DFT (PBEsol) predicts that a (100) slab of tetragonal Co₂YGe₂ [P4/nmm, tetragonal] (6.0 Å film) has a surface energy of 1.7 J/m^2.